Task: estimate the r2SCAN+rVV10 result for NiGaSbS4 [P-42m].
Answer: largest atomic magnetic moment 0.76 Bohr magnetons, μ0M 0.00 T, magnitude of the spin polarization at the Fermi level 0.00 % and energy of the lowest non-ferromagnetic order relative to the ferromagnetic state -28 meV per magnetic atom

Q: What does r2SCAN+U give for O4 V2 Zr1 [P4₁22, tetragonal]?
A: The largest atomic magnetic moment is 2.07 Bohr magnetons, the μ0M is 0.00 T and the energy of the lowest non-ferromagnetic order relative to the ferromagnetic state is -252 meV per magnetic atom.